Calculated properties

Q: What does r²SCAN give for AlSiCN (space group P3m1)?
A: The mean atomic volume is 10.4 Å³/atom.

Q: What does diffusion Monte Carlo on cohesion (with LDA's fixed nodes, against r2SCAN+rVV10) give for SiAs₄Se₈ (space group P-4)?
A: The change in cohesive energy on going from DFT to diffusion QMC is -0.14 eV/atom.

Q: What does HSE give for BiGeTe₃ (space group P-31m)?
A: The absolute value of the HSE06 bandgap shift at 1% in-plane tension is 15.5 meV.

Q: What does r²SCAN give for Hf₆C₅O (space group C2/m)?
A: The calculated band gap E_g is 0.00 eV.